DFT results

When In2GaAl3As6 (space group Cm) is calculated with MACE-MPA-0 (machine-learned potential), the heat of formation is -0.36 eV per atom. We ran DFT-PBEsol on Ca3HfCAs2 (space group P-6m2) and found that its heat of formation is -0.51 eV per atom. We ran DFT (LDA) on Y2Sc3InN6 (space group C2/m) and found that its heat of formation is -1.88 eV per atom. We ran MACE-MPA-0 (machine-learned potential) on Li3Br2I (space group I4/mmm) and found that its heat of formation is -1.53 eV per atom. We ran DFT (LDA) on MoSiC2 (space group P3m1) (remark: doubtful: it includes the strain energy of another functional's geometry) and found that its heat of formation is 0.29 eV per atom. We ran DFT-r2SCAN on InGa2Al3Sb6 (space group Pm) and found that its heat of formation is -0.24 eV per atom. When Sc3AlGaN5 (space group Cm) is calculated with PET-OMat-S (machine-learned potential), the heat of formation is -1.38 eV per atom. When Al3Ti2 (space group R-3m) is calculated with SevenNet-l3i5 (machine-learned potential), the heat of formation is -0.13 eV per atom. When Sc2YN3 (space group P-3m1) is calculated with PW91 (remark: doubtful: it includes the strain energy of another functional's geometry), the heat of formation is -1.85 eV per atom. We ran DFT-r2SCAN on Si5GeP8 (space group Pm) and found that its heat of formation is 0.01 eV per atom. We ran DFT-PBE on Hf2ZrNbO8 (space group Pmm2) and found that its heat of formation is -3.13 eV per atom. When NiSi (space group P63/mmc) is calculated with DFT (LDA), the heat of formation is 0.02 eV per atom. When NiSi (Pnma) is measured, the formation enthalpy is -20.6 kcal/mol (298 K). We ran DFT-PBEsol on MoRuGe2 (space group P2_1) and found that its heat of formation is -0.23 eV per atom. We ran DFT-PBEsol on HfSiC2 (space group P3m1) and found that its heat of formation is -0.09 eV per atom. When Ga2AlN2Sb (space group Imm2) is calculated with DFT-PBEsol, the heat of formation is -0.27 eV per atom. When In4N2PSb (space group Cm) is calculated with DFT (LDA), the heat of formation is 0.04 eV per atom. When Bi3Fe2NiO9 (space group C2/m) is calculated with PBE+U, the heat of formation is -1.52 eV per atom. We ran DFT-PBE on Ba2AlTaO6 (space group P4/mmm) (remark: doubtful: it includes the strain energy of another functional's geometry) and found that its heat of formation is -2.91 eV per atom. When CaPbPt3O8 (space group R3m) is calculated with MACE-MPA-0 (machine-learned potential), the heat of formation is -1.19 eV per atom. We ran r2SCAN+rVV10 on galena (PbS) (space group Fm-3m) (NaCl-type starting structure) and found that its heat of formation is -0.74 eV per atom. When PbS (Fm-3m) is measured, the formation enthalpy is -100.4 kJ/mol (298 K). When CdSnMgO3 (space group P4mm) is calculated with DFT-r2SCAN (remark: doubtful: it includes the strain energy of another functional's geometry), the heat of formation is -1.60 eV per atom. When Ti3TaSi4 (space group Pmmm) is calculated with DFT (LDA), the heat of formation is -0.55 eV per atom. We ran PBEsol+D3(BJ) on Ga6PAs5 (space group P3m1) (remark: doubtful: it includes the strain energy of another functional's geometry) and found that its heat of formation is -0.28 eV per atom. We ran PBE+rVV10L on Ge2Ga2Se5 (space group P-3m1) (remark: doubtful: it includes the strain energy of another functional's geometry) and found that its heat of formation is -0.35 eV per atom.